Simulation summary

AlCuPtZr in F-43m, neutral V_Cu defect, 32-atom simulation cell by r2SCAN → density of states within about 0.4 eV of the Fermi level 0.413 states/eV per atom